First-principles data

r²SCAN gives NiPt3Ti4Ge4 (space group #160) (+1.5% biaxial strain in the (0001) plane) an ε_zz (z normal to the (0001) plane) of -1.051 %.
PBE+D3(BJ) gives MoWSe2Te2 (space group #187) (+2.4% biaxial strain in the (0001) plane) an ε_zz (z normal to the (0001) plane) of -0.977 %.
r²SCAN predicts that CdHgZn3S5 (space group R3m) (+1.6% biaxial strain in the (0001) plane) has an ε_zz (z normal to the (0001) plane) of -1.139 %.
PBE+D3(BJ) gives Ga3InTe4 (space group #156) (-2% biaxial strain in the (0001) plane) an ε_zz (z normal to the (0001) plane) of 1.113 %.
r2SCAN+D3(BJ) predicts that GaIn3Se2S2 (space group #160) (+0.8% biaxial strain in the (0001) plane) has an ε_zz (z normal to the (0001) plane) of -0.541 %.
GGA-PBE gives Cd8SSe4Te3 (space group #156) (-0.5% biaxial strain in the (0001) plane) an ε_zz (z normal to the (0001) plane) of 0.418 %.
GGA-PBE predicts that Cu2Pt (space group #164) (+1.5% biaxial strain in the (0001) plane) has an ε_zz (z normal to the (0001) plane) of -1.232 %.
r²SCAN predicts that calcite (CaCO3) (+0.8% biaxial strain in the (0001) plane) has an ε_zz (z normal to the (0001) plane) of -1.103 %.
GGA-PBE predicts that Co4GeSi3 (space group R3) (-1.5% biaxial strain in the (0001) plane) has an ε_zz (z normal to the (0001) plane) of 1.234 %.
GGA-PBEsol gives Zr2CN (space group #166) (+1% biaxial strain in the (0001) plane) an ε_zz (z normal to the (0001) plane) of -0.641 %.
GGA-PBEsol gives HfTi2CN2 (space group #156) (+1.2% biaxial strain in the (0001) plane) an ε_zz (z normal to the (0001) plane) of -0.744 %.
r2SCAN+rVV10 predicts that BN (space group P-6m2) (+1.5% biaxial strain in the (0001) plane) has an ε_zz (z normal to the (0001) plane) of 0.087 %.
GGA-PBEsol gives Ga3InAl2As6 (space group #157) (+0.8% biaxial strain in the (0001) plane) an ε_zz (z normal to the (0001) plane) of -0.350 %.
GGA-PBE predicts that Ti3CN2 (space group #164) (+0.5% biaxial strain in the (0001) plane) has an ε_zz (z normal to the (0001) plane) of -0.286 %.
GGA-PBEsol predicts that Ta3NbV2N6 (space group P321) (+1.6% biaxial strain in the (0001) plane) has an ε_zz (z normal to the (0001) plane) of -0.686 %.
GGA-PBE gives SnSiGe2 (space group #160) (+1.6% biaxial strain in the (0001) plane) an ε_zz (z normal to the (0001) plane) of -0.615 %.
GGA-PBEsol predicts that Al2ScGaO6 (space group #146) (-2.25% biaxial strain in the (0001) plane) has an ε_zz (z normal to the (0001) plane) of 1.679 %.
GGA-PBE gives ilmenite-type TiNiO3 (-2.4% biaxial strain in the (0001) plane) an ε_zz (z normal to the (0001) plane) of 2.242 %.
rVV10 predicts that Pt3S4Se2 (space group #164) (-1.5% biaxial strain in the (0001) plane) has an ε_zz (z normal to the (0001) plane) of 2.771 %.
GGA-PBEsol gives Cd2SrAs2 (space group #164) (+1.2% biaxial strain in the (0001) plane) an ε_zz (z normal to the (0001) plane) of -0.839 %.
GGA-PBEsol predicts that 2H delafossite GaCuO2 (+3% biaxial strain in the (0001) plane) has an ε_zz (z normal to the (0001) plane) of -1.298 %.
GGA-PBE predicts that AlInN2 (space group #156) (+2% biaxial strain in the (0001) plane) has an ε_zz (z normal to the (0001) plane) of -1.098 %.
GGA-PBE predicts that CuPt-ordered GaInP2 (space group #160) (-0.75% biaxial strain in the (0001) plane) has an ε_zz (z normal to the (0001) plane) of 0.370 %.
r²SCAN predicts that GaInPAs (space group #160) (+1.2% biaxial strain in the (0001) plane) has an ε_zz (z normal to the (0001) plane) of -0.636 %.
PBE+D3(BJ) gives 1T-NbSe2 (space group #164) (-1% biaxial strain in the (0001) plane) an ε_zz (z normal to the (0001) plane) of 0.541 %.
PBE+D3(BJ) gives Sn2SSe3 (space group #164) (+1.5% biaxial strain in the (0001) plane) an ε_zz (z normal to the (0001) plane) of -1.727 %.
GGA-PBEsol gives AlGaIn2Sb4 (space group #160) (+1% biaxial strain in the (0001) plane) an ε_zz (z normal to the (0001) plane) of -0.605 %.
GGA-PBEsol gives Mo2W3HfN6 (space group #164) (+1% biaxial strain in the (0001) plane) an ε_zz (z normal to the (0001) plane) of -0.599 %.
GGA-PBEsol predicts that Pb3S2Se (space group P-3m1) (-2% biaxial strain in the (0001) plane) has an ε_zz (z normal to the (0001) plane) of 2.184 %.
PBE+D3(BJ) predicts that TiS2 (space group P-3m1) (+1% biaxial strain in the (0001) plane) has an ε_zz (z normal to the (0001) plane) of -0.385 %.
r²SCAN predicts that In4PAsSb2 (space group #156) (-1.5% biaxial strain in the (0001) plane) has an ε_zz (z normal to the (0001) plane) of 0.793 %.
GGA-PBE predicts that ZnGaInO4 (space group #160) (+0.8% biaxial strain in the (0001) plane) has an ε_zz (z normal to the (0001) plane) of -0.758 %.